Computed values

transition-state theory on HSE06-D3(BJ)//r2SCAN+rVV10 predicts that the reaction C2H3O2* + N2H4 → AcOH + NHNH2* at a full inhibitor layer of acetic acid (bound by AcOH + OH* → C2H3O2* + H2O; 0.7 per nm²) on methylated amorphous SiO2 with 2.8 Si-CH3/nm² and 1.4 OH/nm² (model of SiOCH) (1.45 nm² cell, gas at 10 Pa) (remark: r2SCAN+rVV10 missed its lab check on layers' densities and losses; a higher saddle may lie on the way; one patch of a glass that a learned potential made; the slab may have a lower form) has a log10 of the net rate per site in s⁻¹ at 150 °C, for this reaction in the absence of competing ones of -3.7, a log10 of the net rate per site in s⁻¹ at 250 °C, for this reaction in the absence of competing ones of -3.1, a log10 of the net rate per site in s⁻¹ at 350 °C, for this reaction in the absence of competing ones of -2.6 and a log10 of the net rate per site in s⁻¹ at 450 °C, for this reaction in the absence of competing ones of -2.2. transition-state theory on r2SCAN+rVV10 gives the reaction Ru(tmm)(CO)3 → Ru(tmm)(CO)2* + CO* (Ru(tmm)(CO)3 = tricarbonyl(trimethylenemethane)ruthenium) at a full inhibitor layer of butylphosphonic acid (bound by BuPO3H2 → PC4H10O3* + ½ H2; 4.8 per nm²), less one molecule per cell, on bare Pt(111) (1.67 nm² cell, gas at 10 Pa) (remark: not checked against measurements; from a constrained structure, not a true saddle; the reference layer relaxed to a lower form; the top may be a constrained point on the way into the layer; with estimated vibrations) a log10 of the net rate per site in s⁻¹ at 150 °C, for this reaction in the absence of competing ones of -13.3, a log10 of the net rate per site in s⁻¹ at 250 °C, for this reaction in the absence of competing ones of -11.0 and a log10 of the net rate per site in s⁻¹ at 350 °C, for this reaction in the absence of competing ones of -9.5. transition-state theory on optB88-vdW//r2SCAN+rVV10 gives the reaction O-[C8H11O2Si]* + MoCl5 → O-MoCl4* + [C8H11O2Si]Cl at a full inhibitor layer of trimethoxy(phenyl)silane (bound by SiPh(OMe)3 + H* → SiC8H11O2* + CH4O; 1.8 per nm²), less one molecule per cell, on a-Al2O3 with an OH site density of 7.2 sites/nm² (1.11 nm² cell, gas at 10 Pa) (remark: not checked against measurements; an unconfirmed saddle; one patch of a glass that a learned potential made; the slab has a lower form; with estimated vibrations) a log10 of the net rate per site in s⁻¹ at 250 °C, for this reaction in the absence of competing ones of 0.8, a log10 of the net rate per site in s⁻¹ at 400 °C, for this reaction in the absence of competing ones of 2.2 and a log10 of the net rate per site in s⁻¹ at 550 °C, for this reaction in the absence of competing ones of 1.6. transition-state theory on HSE06-D3(BJ)//r2SCAN+rVV10 gives the reaction PH2(tBu) → PH(tBu)* + H* (PH2(tBu) = (tert-butyl)phosphine) on Si0.5Ge0.5(100)-(2×1) with the dangling bond of each dimer atom saturated by one H (1.22 nm² cell, gas at 10 Pa) (remark: r2SCAN+rVV10 missed its lab check on sticking probabilities; one random arrangement of the alloy; the product can fall back, so it assumes a further step that takes 1 s) a log10 of the net rate per site in s⁻¹ at 150 °C, for this reaction in the absence of competing ones of -7.0, a log10 of the net rate per site in s⁻¹ at 250 °C, for this reaction in the absence of competing ones of -8.2, a log10 of the net rate per site in s⁻¹ at 350 °C, for this reaction in the absence of competing ones of -9.0 and a log10 of the net rate per site in s⁻¹ at 450 °C, for this reaction in the absence of competing ones of -9.6. transition-state theory on rev-vdW-DF2//r2SCAN+rVV10 predicts that the reaction LaCp3 → C15H14La* + H* (by C-H scission; LaCp3 = tris(cyclopentadienyl)lanthanum) at a full inhibitor layer of aniline (bound by aniline → C6H6N* + ½ H2; 2.7 per nm²), less one molecule per cell, on clean W(110) surface (1.48 nm² cell, gas at 10 Pa) (remark: not checked against measurements; with estimated vibrations) has a log10 of the net rate per site in s⁻¹ at 150 °C, for this reaction in the absence of competing ones of 4.1, a log10 of the net rate per site in s⁻¹ at 250 °C, for this reaction in the absence of competing ones of 4.1 and a log10 of the net rate per site in s⁻¹ at 350 °C, for this reaction in the absence of competing ones of 4.1. transition-state theory on rev-vdW-DF2//r2SCAN+rVV10 predicts that the reaction O-H* + Hf(NEtMe)4 → O-Hf(NEtMe)3* + HNEtMe (Hf(NEtMe)4 = tetrakis(ethylmethylamido)hafnium) on a-InGaZnO4 with an OH site density of 6.9 sites/nm² (2.33 nm² cell, gas at 10 Pa) (remark: this method missed its lab check on sticking probabilities; includes a rearrangement of the surface; one patch of a glass that a learned potential made; other bonds change too; the adsorbed molecule has a nearly broken bond; the slab has a lower form) has a log10 of the net rate per site in s⁻¹ at 150 °C, for this reaction in the absence of competing ones of 4.1, a log10 of the net rate per site in s⁻¹ at 250 °C, for this reaction in the absence of competing ones of 4.1, a log10 of the net rate per site in s⁻¹ at 350 °C, for this reaction in the absence of competing ones of 4.0 and a log10 of the net rate per site in s⁻¹ at 450 °C, for this reaction in the absence of competing ones of 4.0. transition-state theory on optB88-vdW//r2SCAN+rVV10 predicts that the reaction [C3H4F3S]* + HfCl4 → Cl* + [C3H4F3S]HfCl3 at a full inhibitor layer of CF3C2H4SH (bound by CF3C2H4SH + OH* → C3H4SF3* + H2O; 3.3 per nm²), less one molecule per cell, on a-HfO2 with an OH site density of 6.7 sites/nm² (1.19 nm² cell, gas at 10 Pa) (remark: not checked against measurements; from a constrained structure, not a true saddle; in the adsorbed product the ligand only bridges to the surface; one patch of a glass that a learned potential made; the constraint may raise the top; the products lie above the transition state; with estimated vibrations) has a log10 of the net rate per site in s⁻¹ at 150 °C, for this reaction in the absence of competing ones of -7.8, a log10 of the net rate per site in s⁻¹ at 250 °C, for this reaction in the absence of competing ones of -2.8 and a log10 of the net rate per site in s⁻¹ at 350 °C, for this reaction in the absence of competing ones of -0.8. transition-state theory on rev-vdW-DF2//r2SCAN+rVV10 predicts that the reaction MoO2(acac)2 → C10H13MoO6* + H* (by C-H scission, with the H going to the surface's N; MoO2(acac)2 = bis(acetylacetonato)dioxomolybdenum) on bare TiN(100) (1.78 nm² cell, gas at 10 Pa) (remark: this method missed its lab check on sticking probabilities; crowded by its periodic images; the adsorbed molecule has a nearly broken bond; the product can fall back, so it assumes a further step that takes 1 s; with estimated vibrations) has a log10 of the net rate per site in s⁻¹ at 150 °C, for this reaction in the absence of competing ones of -8.7, a log10 of the net rate per site in s⁻¹ at 250 °C, for this reaction in the absence of competing ones of -6.9, a log10 of the net rate per site in s⁻¹ at 350 °C, for this reaction in the absence of competing ones of -5.7 and a log10 of the net rate per site in s⁻¹ at 450 °C, for this reaction in the absence of competing ones of -4.9. transition-state theory on optB88-vdW//r2SCAN+rVV10 gives the reaction N-H* + MoO2Cl2 → N-MoOCl2(OH)* at a full inhibitor layer of butanethiol (bound by BuSH + NH2* → C4H9S* + NH3; 3.4 per nm²), less one molecule per cell, on Si(100)-(2×1), with one NH2 and one H on each dimer, and every NH2 on the same side of the row (1.18 nm² cell, gas at 10 Pa) (remark: not checked against measurements; the product can fall back, so it assumes a further step that takes 1 s; with estimated vibrations) a log10 of the net rate per site in s⁻¹ at 250 °C, for this reaction in the absence of competing ones of -9.1, a log10 of the net rate per site in s⁻¹ at 400 °C, for this reaction in the absence of competing ones of -10.1 and a log10 of the net rate per site in s⁻¹ at 550 °C, for this reaction in the absence of competing ones of -10.9. transition-state theory on rev-vdW-DF2//r2SCAN+rVV10 predicts that the reaction O-H* + Ru(tmm)(CO)3 → O-Ru(CO)3(tmm·H)* (Ru(tmm)(CO)3 = tricarbonyl(trimethylenemethane)ruthenium) at a full inhibitor layer of ethanol (bound by EtOH + OH* → C2H5O* + H2O; 5.7 per nm²), less one molecule per cell, on wz-CoO(0001) with 5.7 bridging OH nm⁻², as a model of the native oxide on cobalt (1.40 nm² cell, gas at 10 Pa) (remark: not checked against measurements; a higher saddle may lie on the way; a product has no bond to the surface, and might desorb; a surface atom is drawn up, over an unknown barrier; from a constrained structure, not a true saddle; other bonds change too; the constraint may raise the top; the product can fall back, so it assumes a further step that takes 1 s; this method nearly closes the oxide's gap; with estimated vibrations) has a log10 of the net rate per site in s⁻¹ at 150 °C, for this reaction in the absence of competing ones of -29.7, a log10 of the net rate per site in s⁻¹ at 250 °C, for this reaction in the absence of competing ones of -26.3 and a log10 of the net rate per site in s⁻¹ at 350 °C, for this reaction in the absence of competing ones of -24.3. transition-state theory on optB88-vdW//r2SCAN+rVV10 predicts that the reaction O-H* + Hf(MeCp)2Me2 → O-Hf(MeCp)Me2* + MeCpH (Hf(MeCp)2Me2 = dimethylbis(methylcyclopentadienyl)hafnium) on amorphous MoO3 with 4.1 OH per nm² (a model of molybdenum's native oxide) (1.46 nm² cell, gas at 10 Pa) (remark: r2SCAN+rVV10 missed its lab check on sticking probabilities; an upper limit; from a constrained structure, not a true saddle; one patch of a glass that a learned potential made; with estimated vibrations) has a log10 of the net rate per site in s⁻¹ at 150 °C, for this reaction in the absence of competing ones of 1.8, a log10 of the net rate per site in s⁻¹ at 250 °C, for this reaction in the absence of competing ones of 1.1, a log10 of the net rate per site in s⁻¹ at 350 °C, for this reaction in the absence of competing ones of 0.7 and a log10 of the net rate per site in s⁻¹ at 450 °C, for this reaction in the absence of competing ones of 0.4. transition-state theory on optB88-vdW//r2SCAN+rVV10 predicts that the reaction Al(iBu)3 → Al(iBu)2* + iBu* (Al(iBu)3 = triisobutylaluminium) at a full inhibitor layer of (dimethylamino)trimethylsilane (bound by SiMe3(NMe2) → SiC5H14N* + ½ H2; 1.9 per nm²), less one molecule per cell, on clean Ru(0001) surface (1.57 nm² cell, gas at 10 Pa) (remark: not checked against measurements; from a constrained structure, not a true saddle; with estimated vibrations) has a log10 of the net rate per site in s⁻¹ at 150 °C, for this reaction in the absence of competing ones of 2.9, a log10 of the net rate per site in s⁻¹ at 250 °C, for this reaction in the absence of competing ones of 2.3 and a log10 of the net rate per site in s⁻¹ at 350 °C, for this reaction in the absence of competing ones of 1.9. transition-state theory on HSE06-D3(BJ)//r2SCAN+rVV10 predicts that the reaction N-H* + Ir(acac)3 → N-Ir(acac)2* + Hacac (Ir(acac)3 = tris(acetylacetonato)iridium) on a-Si3N4 slab terminated by NH2 (4.3 nm⁻²) and NH (4.3 nm⁻²) (2.33 nm² cell, gas at 10 Pa) (remark: r2SCAN+rVV10 missed its lab check on sticking probabilities; its edge-sharing tetrahedra may be unusually reactive; one patch of a glass that a learned potential made; the slab has a lower form) has a log10 of the net rate per site in s⁻¹ at 150 °C, for this reaction in the absence of competing ones of -11.3, a log10 of the net rate per site in s⁻¹ at 250 °C, for this reaction in the absence of competing ones of -9.8, a log10 of the net rate per site in s⁻¹ at 350 °C, for this reaction in the absence of competing ones of -8.8 and a log10 of the net rate per site in s⁻¹ at 450 °C, for this reaction in the absence of competing ones of -8.0. transition-state theory on rev-vdW-DF2//r2SCAN+rVV10 predicts that the reaction [C6H6N]* + HfCp2Me2 → Me* + [C6H6N]Hf(C5H5)2Me (HfCp2Me2 = bis(cyclopentadienyl)dimethylhafnium) at a full inhibitor layer of aniline (bound by aniline → C6H6N* + ½ H2; 5.4 per nm²) on clean Cu(111) surface (1.48 nm² cell, gas at 10 Pa) (remark: not checked against measurements; a higher saddle may lie on the way; a surface atom is drawn up, over an unknown barrier; an inhibitor lifts off the surface, over an unknown barrier; from a constrained structure, not a true saddle; includes a rearrangement of the surface; the top may be a constrained point on the way into the layer; with estimated vibrations) has a log10 of the net rate per site in s⁻¹ at 150 °C, for this reaction in the absence of competing ones of -17.0, a log10 of the net rate per site in s⁻¹ at 250 °C, for this reaction in the absence of competing ones of -14.1 and a log10 of the net rate per site in s⁻¹ at 350 °C, for this reaction in the absence of competing ones of -12.1. transition-state theory on rev-vdW-DF2//r2SCAN+rVV10 predicts that the reaction Hf(NMe2)4 → C8H23HfN4* + H* (by C-H scission; Hf(NMe2)4 = tetrakis(dimethylamido)hafnium) at a full inhibitor layer of butanethiol (bound by BuSH → C4H9S* + H*; 2.5 per nm²) on clean (100) surface of TiC (1.21 nm² cell, gas at 10 Pa) (remark: not checked against measurements; an unconfirmed saddle; the product can fall back, so it assumes a further step that takes 1 s; with estimated vibrations) has a log10 of the net rate per site in s⁻¹ at 150 °C, for this reaction in the absence of competing ones of -21.4, a log10 of the net rate per site in s⁻¹ at 250 °C, for this reaction in the absence of competing ones of -20.9 and a log10 of the net rate per site in s⁻¹ at 350 °C, for this reaction in the absence of competing ones of -20.5. transition-state theory on rev-vdW-DF2//r2SCAN+rVV10 predicts that the reaction O-[C3H9Si]* + MoO2Cl2 → O-MoOCl2(O[C3H9Si])* at a full inhibitor layer of (dimethylamino)trimethylsilane (bound by SiMe3(NMe2) + H* → SiC3H9* + C2H7N; 2.8 per nm²), less one molecule per cell, on hydroxylated wurtzite ZnO(0001), with 5.6 bridging OH per nm² (1.44 nm² cell, gas at 10 Pa) (remark: not checked against measurements; an unconfirmed saddle; other bonds change too; the polar slab has an unscreened field; the product can fall back, so it assumes a further step that takes 1 s; with estimated vibrations) has a log10 of the net rate per site in s⁻¹ at 250 °C, for this reaction in the absence of competing ones of -8.2, a log10 of the net rate per site in s⁻¹ at 400 °C, for this reaction in the absence of competing ones of -4.1 and a log10 of the net rate per site in s⁻¹ at 550 °C, for this reaction in the absence of competing ones of -5.4.